Pt2TiS3Se3 (space group Cm, #8), (001) biaxial strain, ε∥ = -2.25%, ε⊥ = 0
functional: r²SCAN+D3(BJ)
remark: without LO-TO splitting
highest optical phonon frequency at Γ: 414 cm⁻¹

AgPtCu4 (space group F-43m)
functional: DFT (PBEsol)
remark: without LO-TO splitting
highest optical phonon frequency at Γ: 369 cm⁻¹

Bi3PdZr2 (space group P-4m2, #115)
functional: HISS
remark: without LO-TO splitting
highest optical phonon frequency at Γ: 172 cm⁻¹

Hf3Cu2 (space group I4/mmm), at 4 GPa
functional: DFT (PBEsol)
remark: without LO-TO splitting
highest optical phonon frequency at Γ: 197 cm⁻¹

CuMgTeF (space group P4/nmm, #129)
functional: PET-MAD-S 1.6 (machine-learned potential)
remark: without LO-TO splitting
highest optical phonon frequency at Γ: 316 cm⁻¹

Ag2AuCo (space group R3m, #160), constrained to the PtAuAg2 lattice
functional: DFT (PBEsol)
remark: without LO-TO splitting
highest optical phonon frequency at Γ: 194 cm⁻¹

MoB3 (space group R-3m, #166)
functional: HSE12s
remark: without LO-TO splitting
highest optical phonon frequency at Γ: 995 cm⁻¹

Ba2AuSb (space group Amm2)
functional: PET-OMat-S (machine-learned potential)
remark: without LO-TO splitting
highest optical phonon frequency at Γ: 101 cm⁻¹

Sn2Cu2Ni (space group P-6m2, #187), [1-100], [0001] shear strain component = +1.2%
functional: DFT (PBEsol)
remark: without LO-TO splitting
highest optical phonon frequency at Γ: 248 cm⁻¹

D022 VAl3 (space group I4/mmm), +6.75% shear strain between [100] and [001]
functional: vdW-DF-cx
remark: without LO-TO splitting
highest optical phonon frequency at Γ: 399 cm⁻¹

ordered AlTe0.25Se0.25S0.5 (space group R3m, #160)
functional: rVV10
remark: without LO-TO splitting
highest optical phonon frequency at Γ: 446 cm⁻¹

AuCd-type PtNb, ε_[001] = +0.8%, uniaxial
functional: SevenNet-0 (machine-learned potential)
remark: without LO-TO splitting
highest optical phonon frequency at Γ: 184 cm⁻¹

Pd5FeRu2 (space group I4/mmm, #139)
functional: SevenNet-0 (machine-learned potential)
remark: not the ground state; without LO-TO splitting
highest optical phonon frequency at Γ: 222 cm⁻¹

Bi4Pb2CdBe (space group I-4, #82)
functional: PET-OMat-S (machine-learned potential)
remark: without LO-TO splitting
highest optical phonon frequency at Γ: 407 cm⁻¹

Ra2ZnTeO6 (space group Fm-3m)
functional: r2SCAN meta-GGA
remark: without LO-TO splitting
highest optical phonon frequency at Γ: 657 cm⁻¹

Bi4AuIn3 (space group I-42m, #121), constrained to the In3AuSb4 lattice
functional: PET-OMAD-S (machine-learned potential)
remark: without LO-TO splitting
highest optical phonon frequency at Γ: 165 cm⁻¹

Co2MnGe (space group Fm-3m, #225)
functional: AM05
remark: without LO-TO splitting
highest optical phonon frequency at Γ: 277 cm⁻¹

BaGeO3 (space group R-3, #148), (11-20) biaxial strain, ε∥ = +1%, ε⊥ = 0
functional: DFT (PBEsol)
remark: without LO-TO splitting
highest optical phonon frequency at Γ: 658 cm⁻¹

K2GeH6 (space group P-3m1, #164)
functional: PET-OMat-S+D3(BJ) (machine-learned potential)
remark: without LO-TO splitting
highest optical phonon frequency at Γ: 1625 cm⁻¹

ZnNiNa2O4 (space group P2/m, #10), ε_[100] = +1.2%, uniaxial
functional: HSE06 hybrid DFT
remark: without LO-TO splitting
highest optical phonon frequency at Γ: 596 cm⁻¹

YSc2GaN4 (space group Pm), on the lattice of YIn2GaN4
functional: r2SCAN meta-GGA
remark: without LO-TO splitting
highest optical phonon frequency at Γ: 615 cm⁻¹

InGeSb (space group P213, #198)
functional: PET-OMAD-S (machine-learned potential)
remark: without LO-TO splitting
highest optical phonon frequency at Γ: 170 cm⁻¹

Mg3Hf2TiIr3Al3 (space group Imm2), +1.5% biaxial strain in the (001) plane, other dimensions held
functional: r2SCAN meta-GGA
remark: without LO-TO splitting
highest optical phonon frequency at Γ: 375 cm⁻¹

GaAgSc (space group P-6m2, #187), ε_[1-100] = -0.75%, uniaxial
functional: DFT-LDA
remark: without LO-TO splitting
highest optical phonon frequency at Γ: 227 cm⁻¹